DFT results

[r2SCAN with HSE06 band edges] monoclinic Ba2MgSi2O7 [C2/c, No. 15], point defect P_Si, in the growth regime where the defect forms most readily: ΔH_f (E_F = E_VBM + E_g/2) = -0.04 eV
[r2SCAN] Ni3B [Pnma], (001) surface, ending in B over Ni: Δz of surface B (positive away from the slab center) = -0.35 Å
[r2SCAN] tetragonal RuNbO4 [I41md, No. 109], point defect Vac_Nb×, Nb-rich growth conditions: E_f = 8.36 eV
[r2SCAN] Zn2SiO4 phase IV(010) surface, terminated by O over Zn: Δz of surface O (positive away from the slab center) = 0.02 Å
[HSE06] M-LiTa3O8, point defect Vac_Ta, 8f site at (0.24, 0.09, 0.75): E(+3/+2) - E_VBM = 0.96 eV, E_CBM - E(+3/+2) = 4.02 eV, E(0/-1) - E_VBM = 2.11 eV, E_CBM - E(0/-1) = 2.87 eV, E(-1/-2) - E_VBM = 2.32 eV, E_CBM - E(-1/-2) = 2.66 eV
[r2SCAN] chalcopyrite InGaP2: energy above the convex hull = 12 meV per atom, crystal binding energy relative to isolated atoms = 3.44 eV per atom, density = 4.48 g/cc
[r2SCAN+rVV10] orthorhombic C8H4N4O2Pb(001) surface [C2221, No. 20], terminated by 2 H over O: surface energy σ = 0.20 J/m²
[DD-RSH-CAM] orthorhombic Ba2TiS4 [Pnma, No. 62], point defect Vac_S, 8d: 0.17, 0.51, 0.65 (remark: further charges may be stable; From another starting structure this defect rearranged the whole cell, so a lower form exists, its energies are upper limits, and its levels may be wrong): E(+2/+1) - E_VBM = 0.65 eV, E_CBM - E(+2/+1) = 2.93 eV, E(+1/0) - E_VBM = 3.20 eV, E_CBM - E(+1/0) = 0.38 eV
[r2SCAN] hexagonal MnAs(0001) surface, terminated by a half layer of As over Mn: site-projected magnetic moment of the outermost Mn atoms = 3.85 μB
[r2SCAN] tetragonal Mg4RhPd(001) surface [P4/mmm, No. 123], terminated by Mg over Pd: work function φ = 3.05 eV
[r2SCAN] cubic Rh2MnAl [Fm-3m, No. 225], point defect Vac_Mn×, Mn-rich growth conditions: E_f = 2.35 eV
[HSE06] Ga3AlN4 [Pm], (010) surface, ending in Ga2N2 over GaAlN2, from the bulk band edges: ionisation energy = 6.55 eV